Computed values

crystal, space group, case, functional, result
AlCu2Co, #12, "(010) face, 5.4 Å film", r2SCAN meta-GGA, net moment 0.40 μB per atom
Ga2Pd3Ba, #191, -, r2SCAN meta-GGA, lattice constant a 5.813 Å; lattice constant c 3.947 Å
PdCrAs, #62, "(010) face, 5.7 Å film", r2SCAN meta-GGA, net moment 1.17 μB per atom
InNi5V, #123, "neutral vanadium antisite on the Ni site (10-fold site), 28-atom cell", r2SCAN meta-GGA, density of states within about 0.4 eV of the Fermi level 0.657 states/eV per atom; spin polarisation near the Fermi level 2.11 %; net spin moment of the cell 3.398 μB; largest spin moment on one atom 1.732 μB
Al4CuNi2Pt, #99, -, HSE06 hybrid DFT, density of states within about 0.4 eV of the Fermi level 0.263 states/eV per atom
Al2Ge2O7, #11, "In_{Ge} defect (site 1 of 2), 1 in 8", r2SCAN+rVV10, net spin moment of the cell 1 μB; largest spin moment on one atom 0.434 μB
Sc2Te3, P21/m, -, DFT (PBEsol), shear modulus (Hill average) 21.09 GPa; Young's modulus (Hill average) 52.64 GPa; Poisson's ratio (Hill average) 0.248; longitudinal speed of sound in a polycrystal 3.396 km/s; transverse speed of sound in a polycrystal 1.965 km/s; elastic Debye temperature 212.0 K
GaCu2Ti, #225, "(110) face, 4.2 Å film", HSE03, calculated band gap 0.00 eV
zircon gadolinium vanadate, -, "Zr_{V} defect, 16.7% Zr", DFT (PBEsol), net spin moment of the cell 41 μB; largest spin moment on one atom 6.880 μB
TaTi3C2N2, #166, "(11-20) face, 4.6 Å film", HSE06 hybrid DFT, calculated band gap 0.00 eV
Ni4CoFe, #25, "(110) face, 4.0 Å film", r2SCAN+rVV10, net moment 1.36 μB per atom
NbTaSc2Ge2, #115, -, DFT-LDA, density of states within about 0.2 eV of the Fermi level 0.998 states/eV per atom